Simulation summary

H_O in a-InYO (In:Y = 5:1), mean over sites | r2SCAN (remark: a learned potential made the glass; not checked against measurements) | energy change per H on filling the vacancy from H$_2$ gas (negative if energy is released), charge state 0 when empty and +1 when filled, E$_F$ = E$_C$: -0.57 eV | energy change per H on filling the vacancy from H$_2$ gas (negative if energy is released), charge state +2 when empty and +1 when filled, E$_F$ = E$_C$: 0.02 eV
atomic Cl adsorbed on Co/Si-terminated CoSi(100) precovered with 3.4 CH2CHCH2 per nm², 1.17 nm² cell | optB88-vdW//rev-vdW-DF2 (remark: the same calculation in rev-vdW-DF2 missed its lab check on clean surfaces) | adsorption energy E$_{ads}$ (negative = bound): -3.44 eV | change in adsorbate binding energy from the clean surface (positive = weakened, negative = strengthened): -0.03 eV
Si(110):H (1 H per top Si) + 3.2 HCl/nm², recoil ejection of H from the surface, kick along the outward normal to the H atom, which has 1 H-Si bond to the surface and lies 0.97 Å below the highest atom, 1.25 nm² cell at 0 K, one trajectory after a recoil of 4.168 eV | r²SCAN molecular dynamics | force on H at 1.95 fs (positive back toward the surface): 2.11 eV/Å | force on H at 4.18 fs (positive back toward the surface): 3.00 eV/Å | force on H at 7.2 fs (positive back toward the surface): 1.78 eV/Å | force on H at 11.71 fs (positive back toward the surface): 0.61 eV/Å | force on H at 19.15 fs (positive back toward the surface): 0.13 eV/Å | force on H at 29.19 fs (positive back toward the surface): 0.04 eV/Å
HfO$_2$/SiO$_2$/Si(001), O atom (bonded to 1 Si at 1.72 Å and 2 Hf at 2.03 to 2.17 Å; 1.9 Å from the defect's centre; 0.3 Å into the amorphous SiO2 from the SiO2/HfO2 interface nearest the channel's upper face) at an O vacancy (charge +2; 0.5 Å into the amorphous SiO2 from the SiO2/HfO2 interface nearest the channel's upper face) in a stack | HSE06 (remark: one small model of the interface; includes a wider rearrangement of the stack; the defect has rebonded away from its first site) | ground-state O partial charge from intrinsic atomic orbitals: -0.80 e